Within PBEsol, Na2InSbIBr5 (P1) is found to have a mean high-frequency relative permittivity of 5.283 and a directionally averaged long-wavelength refractive index of 2.299.